We ran r2SCAN+rVV10 on C16H12CdN10O6 [P-1] and found that its stiffness matrix element C11 is 58.0 GPa, its stiffness matrix element C12 is 15.3 GPa, its stiffness matrix element C13 is 12.2 GPa, its stiffness matrix element C22 is 29.9 GPa, its stiffness matrix element C23 is 6.3 GPa and its stiffness matrix element C33 is 20.0 GPa.
When Ca3Ru4Sn4 [I-43m] is calculated with r2SCAN meta-GGA, the heat of formation is -0.36 eV atom⁻¹.
When Ag2PoS6V3 [P-62m] is calculated with r2SCAN shifted to the HSE06 gap, the refractive index for 589 nm light polarised normal to the c axis is 3.74 and the refractive index n in the crystallographic c direction at λ = 589 nm is 4.91.
When Br6FrK5 [C2/m] is calculated with r2SCAN+rVV10, the electron effective mass m* is 0.38 m_e.